DFT results

Q: What does rev-vdW-DF2 give for 1,2,4-triazole adsorbed on TiN(111), with a full layer of O in the places of the next N (coverage 1.08 per nm², intact) (remark: an idealized termination; a bond of the surface opens)?
A: The shortest bond from adsorbate N to surface Ti is 2.12 Å.